| compound | symmetry | expt. | method | remark | formation energy per atom [eV per atom] |
|---|---|---|---|---|---|
| xenon(II) fluoride | #139 | formation enthalpy = -164 kJ/mol (solid, 298 K) | HSE06+D3(BJ) | doubtful: it includes the strain energy of another functional's geometry | -0.54 |
| ZnSnSe$_3$ | #148 | - | PBEsol | - | -0.38 |